Calculated properties

r²SCAN+rVV10 run on RbKZn2AsP in P3m1 finished: electric field gradient V_zz at P = -2.83 ×10²¹ V/m², EFG asymmetry parameter η at the P site = 0.00
r²SCAN+rVV10 shifted to the HSE06 gap run on KScGeSe3 in P2_1/m finished: refractive index in the long-wavelength limit = 2.78, electronic contribution to the dielectric constant = 7.73, 589 nm refractive index = 3.52, optical birefringence (λ → ∞) = 0.589, birefringence value (Δn) at λ = 589 nm = 1.888, optical absorption edge at 1 μm⁻¹ (direct transitions only) = 1.66 eV